First-principles data

At the GGA-PBEsol level, CaSrPI (Pmm2) (remark: doubtful) shows an ε(0) of 9.6.
According to GGA-PBEsol, In2Mn3Re3C2 (Pmmm) (remark: not the ground state; without LO-TO splitting) has a highest optical phonon frequency at Γ of 832 cm-1.
At the AM05 level, rock salt NbN (at 9 GPa) shows a D(EF) of 0.422 states/eV per atom and a mean Fermi speed of 9.138 10⁵ m/s.
At the GGA-PBEsol level, SnSi2O6 (C2) shows a crystal density of 3.538 g/cm^3, an average nearest-neighbor distance ⟨dNN⟩ of 1.659 Å, a unit-cell edge length a of 9.201 Å, a unit-cell edge length b of 4.864 Å, a lattice parameter c of 5.682 Å and a conventional-cell β of 90.77 °.